First-principles data

LaCrOSe2 [C2/m] was studied in PBEsol, where its V/N equals 18.4 Å³/atom.
Within r²SCAN-L, In6P2As3Sb [P3m1] is found to have an electronic DOS in a window of about ±0.4 eV centered on the Fermi energy of 0.471 states/eV per atom.
orthorhombic BiCoO3 (bismuth cobaltate) [Pnma] was studied in PBEsol, where its electronic DOS in a window of about ±0.4 eV centered on the Fermi energy equals 0.527 states/eV per atom.
Within r2SCAN, neutral V_C (site 1 of 2) in trigonal Ti5NbC2N4 [P3m1] (48-atom cell) (remark: doubtful: the cells may differ in a second way, such as a distortion that only some of them made, so their differences needn't come from the stated change) is found to have a largest displacement magnitude among host-lattice atoms of 0.109 Å.
The (100) surface of monoclinic Ni3Cu4 [C2/m] (5.4 Å film) was studied in PBEsol, where its surface energy σ equals 2.37 J m⁻².
Within PBEsol, MnFe2Ge [F-43m] is found to have an electronic DOS in a window of about ±0.2 eV centered on the Fermi energy of 1.098 states/eV per atom, a mean carrier speed at the Fermi energy of 1.664 10⁵ m/s, a spin polarization near EF of 47.07 %, an arithmetic mean of the Voigt and Reuss shear moduli of 102.5 GPa, a Young's modulus (Voigt–Reuss–Hill average) of 267.8 GPa and a stiffness matrix element C11 of 305.9 GPa.
Within PET-MAD-S 1.6 (machine-learned potential), the (110) surface of fcc ruthenium monohydride (9.8 Å film) is found to have a surface energy σ of 2.65 J m⁻².
chromium gallium carbide MAX phase was studied in LDA, where its electronic DOS in a window of about ±0.4 eV centered on the Fermi energy equals 0.877 states/eV per atom.